solid Ti2(OiPr)6Cl2 (molecular crystal, space group P43212, 4 formula units per primitive cell) was studied in r²SCAN-D4//rev-vdW-DF2 (remark: the same calculation in rev-vdW-DF2 missed its lab check on differences between like compounds; melting and decomposition are ignored; this method overstates metal-organics' vapor pressures, on average over tenfold; a very soft mode may overstate the entropy and pressure), where its log10 of the vapor pressure in Pa (0 °C) equals -0.3, its log10 of the vapor pressure in Pa (25 °C) equals 1.4, its log10 of the vapor pressure in Pa (50 °C) equals 2.8, its log10 of the vapor pressure in Pa (100 °C) equals 5.0 and its sublimation temperature at a vapor pressure of 1 Torr equals 311 K.